Simulation summary

La4PtPd3 [Pmm2] by rMS-RPBEl (remark: doubtful: it includes the strain energy of another functional's geometry) -> formation energy -0.90 eV/atom
B-V2O5 [C2/c], Rh substituting for V, 12.5% Rh by r2SCAN -> net spin moment of the cell 2 μB, largest spin moment on one atom 0.771 μB
CuSSc₂ [Cmcm] by MS-B86bl -> density of states within about 0.2 eV of the Fermi level 0.502 states/eV per atom
BaPdSr₃ [Pm3̄m], point defect Cs_{Ba}, 1 in 8 by HISS -> density of states within about 0.4 eV of the Fermi level 0.739 states/eV per atom
SrCuAs, (11-20) film, about 8 Å thick (on the ordered crystal's own axes), with P for the outermost As by PBEsol -> ionization energy 3.19 eV
Co₆NiTi [Fm3̄m] by SCAN (remark: doubtful) -> net magnetic moment 1.22 μB/atom
PtScSn [P6₃mc] by MACE-MPA-0 (machine-learned potential) (remark: without LO-TO splitting) -> highest zone-center phonon frequency 203 cm-1
CaInMg [P31m] by HSE06 -> density of states within about 0.4 eV of the Fermi level 0.474 states/eV per atom
PdTe₄Y₅ [I4/m] by r2SCAN -> volume 28.7 Å³/atom
CdO, slab model of the (101) surface, about 10 Å thick, with Hg for the outermost Cd by HSE06 -> calculated band gap 2.20 eV
Zr3HfTi2Ge2P [Amm2] by mBEEF -> volume 17.8 Å³/atom
Ga2AlInSe6 [Cm] by HSE06+D3 -> mean distance from Al to its 6 nearest neighbours 2.586 Å, mean distance from In to its 6 nearest neighbours 2.738 Å
ordered WS₁.₅Se₀.₅ [Cm], 2D slab, 2 layers by HSE06@PBE -> calculated smallest direct gap 1.836 eV
CaCl₃Rb [R3c], point defect Ca_{Rb}⁰, 40-atom cell, from the pure elements by r2SCAN -> formation energy 1.90 eV
C₂Ta₂V, slab model of the (112̄0) surface, about 9 Å thick (on the ordered crystal's own axes), with Hf for the outermost Ta by PBEsol -> density of states within about 0.2 eV of the Fermi level 0.437 states/eV per atom
La2Ag4ZnGa3 [P-4m2], neutral La vacancy, 30-atom cell by r2SCAN+SOC -> density of states within about 0.4 eV of the Fermi level 0.577 states/eV per atom
Br₅K₂Ni [P4/mmm], point defect S_{Br} (5-fold site), 1 in 20 by r2SCAN (remark: doubtful: the cells may differ in a second way, such as a distortion that only some of them made, so their differences needn't come from the stated change) -> mean distance from the doped site to its nearest neighbour 2.125 Å, change in volume per atom 0.397 %
SrCuO2 [Cmcm], Mo substituting for Cu, 1 in 8 by HSE06 -> density of states within about 0.4 eV of the Fermi level 0.046 states/eV per atom, largest spin moment on one atom 0.677 μB
AuGa, (10-10) film, about 10 Å thick, with Si for the outermost Ga by HSE06 -> calculated band gap 0.00 eV
NiRuY₂ [Fm3̄m], (110) facet, 9.5 Å film by r2SCAN -> work function 3.47 eV
MgCd2Se3 [P-3m1], (10-10) surface, 3.4 Å film by PET-OMAD-S (machine-learned potential) -> surface energy 0.46 J/m2
GaPtV₆ [Pm3̄] by mBEEF -> density of states within about 0.4 eV of the Fermi level 1.131 states/eV per atom
Al₂PdSc₄Zn [R3̄m], point defect V_{Zn}⁰, 32-atom cell, from the pure elements by r2SCAN+D3(BJ) -> formation energy 1.93 eV
BiKSr [P4/nmm] by PET-OMAD-S (machine-learned potential) -> bulk modulus 14 GPa
HfSSe [C2/m], sheet, 3 layers by rVV10 -> cleavage energy 0.39 J/m2
Au₂Pt₇ [P3̄1m] by PET-MAD-S 1.6 (machine-learned potential) -> bulk modulus 199 GPa
AlCuTi [I4mm], point defect Au_{Cu}, 1 in 9 by AM05 (remark: doubtful: it includes the strain energy of another functional's geometry) -> substitution energy -0.45 eV
Co₂NiPd [P6̄m2], (112̄0) facet, 5.1 Å film by EAM (force field) -> surface energy 1.94 J/m2
Hg2ZnSTe2 [Cm] by PBEsol -> lattice constant a 14.47 Å, lattice constant b 4.339 Å, lattice constant c 12.29 Å
F₆MgSn [R3̄], point defect Sb_{Sn}, 1 in 4 by HSE06 (remark: doubtful: differences from other cells or methods may come from unequal k-meshes, smearings or other settings) -> largest spin moment on one atom 0.254 μB
Al₄RhRu₃ [Fmmm] by PBEsol -> volume 13.1 Å³/atom
ScVFe4 [F-43m], neutral Fe vacancy, 24-atom cell, from the pure elements by r2SCAN (remark: doubtful) -> formation energy 2.23 eV